| compound | case | theory | remark | result |
|---|---|---|---|---|
| clean amorphous InGaZnO4 | surface In atom (bonded to 4 O, and to I of the adsorbate; 1.1 Å below the adsorbate-free surface's top heavy atom) beside intact adsorbed SiH2I2, coverage 0.86 per nm² | HSE06 ΔSCF on r2SCAN+rVV10 geometries | its lab check passed, but had no case like this; one small patch, and a learned potential made the glass; its calibration, in a metal, may not carry over; at best metastable, as a reacted form is lower | core-level In 3d5/2 binding energy (from the vacuum level of the adsorbate-free surface, calibrated to one measured line) 450.07 eV |
| fluorinated bixbyite In2O3(111) with a bridging fluorine density of 3.4 × 10¹⁴ cm⁻² | surface In atom (bonded to 3 O and 3 F; 1.5 Å below the surface's top heavy atom) | r2SCAN ΔSCF on r2SCAN+rVV10 geometries | its lab check passed, but had no case like this; its calibration, in a metal, may not carry over | core-level In 3d5/2 binding energy (from the vacuum level, calibrated to one measured line) 450.74 eV |